Simulation summary

PBEsol predicts that orthorhombic ZrTiSi<sub>4</sub> [F222, orthorhombic] has a V/N of 15.1 A^3/atom.
As measured, NaBr (Fm-3m) has a surface energy of 0.178 J/m² ((001) face, extrapolated to 0 K, cleavage or contact angle). PET-MAD-S 1.6 (machine-learned potential) predicts that NaCl-type sodium bromide(1 1 0) surface (slab thickness = 8.5 Å) has a specific surface energy of 0.33 J/m2.
r²SCAN+rVV10 predicts that a sheet of monoclinic SiS<sub>2</sub> (silicon disulfide) [P2<sub>1</sub>/c, monoclinic] (1L) has an electron affinity (EA) of 3.05 eV.
optB88-vdW predicts that a silicon dopant on a nitrogen site (4-fold site) in orthorhombic NaGe<sub>2</sub>N<sub>3</sub> [Cmc2<sub>1</sub>, orthorhombic] (1 out of 18) has a net spin magnetization integrated over the cell of 1 μB and a highest spin moment of any atom of 0.235 μB.